Simulation summary

With DFT (PBEsol), we obtain for Ca2ZrSnO6 [P4/mmm] (remark: doubtful) a directionally averaged hole effective mass (harmonic mean) of 1.376 mₑ.